Simulation summary

Calculations on one Sc atom on free-standing graphene with a 21.8° tilt boundary of pentagons and heptagons with r²SCAN+rVV10 (remark: this method missed its lab check) yield a maximum binding energy over all sites, relative to the free atom (positive = bound) of 2.65 eV, a ΔETS for atom permeation, referenced to the gas-phase atom of 3.32 eV, an adsorption energy at the most stable site relative to bulk Sc, negative if more stable than the bulk of 1.55 eV, a saddle-point energy for Sc permeation through the sheet, relative to bulk Sc of 7.52 eV, an energy relative to an adatom on the pristine sheet at its deepest site of -1.09 eV and an energy of the penetration transition state referenced to the adatom on the pristine sheet of 4.88 eV.
With r²SCAN, we obtain for the C–C complex, with each C sitting off-centre in its own Ni vacancy, in cubic NiAl (nickel monoaluminide) [Pm-3m, No. 221] (CsCl prototype, 108-site cell, d(C–C) = 2.97 Å vs 4.05 Å between their ideal sites, 2 host neighbors in common, each C in 1 Ni + 4 Al coordination) (remark: not checked against measurements; the lone C has another site of nearly the same energy; may include binding to the vacancy beside C) a binding energy Eb (positive values indicate an attractive interaction) of 0.219 eV.
With HSE06+rVV10 on r²SCAN+rVV10 geometries, we obtain for one zirconium atom on free-standing graphene with a six-atom hole (one ring) whose 6 rim atoms each carry one fluorine atom (remark: the same calculation in r2SCAN+rVV10 missed its lab check; a lower state that displaces an atom of the sheet isn't counted) a maximum binding energy over all sites, relative to the free atom (positive = bound) of 2.35 eV and an energy relative to an adatom on the pristine sheet at its deepest site of -0.34 eV.
With r²SCAN+rVV10, we obtain for one Cs atom on free-standing monolayer 1H-MoSe2 with one Se vacancy in the upper face (remark: this method missed its lab check) a maximum binding energy over all sites, relative to the free atom (positive = bound) of 3.04 eV, a ΔETS for atom permeation, referenced to the gas-phase atom of 6.63 eV, an adsorption energy at the most stable site relative to bulk Cs, negative if more stable than the bulk of -2.27 eV, a saddle-point energy for Cs permeation through the sheet, relative to bulk Cs of 7.41 eV, an energy relative to an adatom on the pristine sheet at its deepest site of -1.21 eV and an energy of the penetration transition state referenced to the adatom on the pristine sheet of 8.46 eV.
With rev-vdW-DF2 on r²SCAN+rVV10 geometries, we obtain for Sb single atom + V_Se(top) in free-standing 1H-MoSe2 monolayer (remark: the same calculation in r2SCAN+rVV10 missed its lab check) a maximum binding energy over all sites, relative to the free atom (positive = bound) of 3.58 eV, a ΔETS for atom permeation, referenced to the gas-phase atom of 2.93 eV, an energy relative to an adatom on the pristine sheet at its deepest site of -3.23 eV and an energy of the penetration transition state referenced to the adatom on the pristine sheet of 3.28 eV.
Calculations on the substitutional Al-Al pair on Rh sites in cubic Rh (rhodium) [Fm-3m, No. 225] (separated by 2.82 Å, their lattice sites by 2.69 Å, 4 host atoms adjacent to both, 108-site supercell) with r²SCAN (remark: this method missed its lab check on indium's pairs in Cu and Ag) yield a binding energy Eb (positive values indicate an attractive interaction) of -0.177 eV.
With RPBE on r²SCAN+rVV10 geometries, we obtain for Li single atom on pristine 1T-phase PtS2 monolayer, free-standing (remark: the same calculation in r2SCAN+rVV10 missed its lab check) a maximum binding energy over all sites, relative to the free atom (positive = bound) of 1.84 eV and a ΔETS for atom permeation, referenced to the gas-phase atom of 0.65 eV.
Calculations on one Nb atom on free-standing graphene with a six-atom hole (one ring) whose 6 rim atoms are replaced by O with rev-vdW-DF2 on r²SCAN+rVV10 geometries (remark: the same calculation in r2SCAN+rVV10 missed its lab check) yield a maximum binding energy over all sites, relative to the free atom (positive = bound) of 1.62 eV and an energy relative to an adatom on the pristine sheet at its deepest site of -0.15 eV.
With RPBE on r²SCAN+rVV10 geometries, we obtain for In single atom + V_Se(top) in free-standing 1H-MoSe2 monolayer (remark: the same calculation in r2SCAN+rVV10 missed its lab check) a maximum binding energy over all sites, relative to the free atom (positive = bound) of 1.70 eV, a ΔETS for atom permeation, referenced to the gas-phase atom of 3.97 eV, an energy relative to an adatom on the pristine sheet at its deepest site of -1.22 eV and an energy of the penetration transition state referenced to the adatom on the pristine sheet of 4.45 eV.
With RPBE on r²SCAN+rVV10 geometries, we obtain for one Ni atom on free-standing monolayer h-BN with a four-atom hole (one N and its three neighbours) (remark: the same calculation in r2SCAN+rVV10 missed its lab check) a maximum binding energy over all sites, relative to the free atom (positive = bound) of 5.07 eV, a ΔETS for atom permeation, referenced to the gas-phase atom of -4.98 eV, an energy relative to an adatom on the pristine sheet at its deepest site of -4.64 eV and an energy of the penetration transition state referenced to the adatom on the pristine sheet of -4.55 eV.
Calculations on one Pb atom on free-standing monolayer 1H-WS2 with a vacancy of one W and three of its S neighbours (cut from the upper face) with HSE06+rVV10 on r²SCAN+rVV10 geometries (remark: the same calculation in r2SCAN+rVV10 missed its lab check) yield a maximum binding energy over all sites, relative to the free atom (positive = bound) of 3.38 eV, a ΔETS for atom permeation, referenced to the gas-phase atom of -1.66 eV, an energy relative to an adatom on the pristine sheet at its deepest site of -2.43 eV and an energy of the penetration transition state referenced to the adatom on the pristine sheet of -0.71 eV.
With RPBE on r²SCAN+rVV10 geometries, we obtain for Na adatom on pristine freestanding monolayer h-BN (remark: the same calculation in r2SCAN+rVV10 missed its lab check) a maximum binding energy over all sites, relative to the free atom (positive = bound) of -0.02 eV and a ΔETS for atom permeation, referenced to the gas-phase atom of 9.03 eV.